[r2SCAN+rVV10] BeSnTe2 (P3m1): E_form = -0.25 eV/atom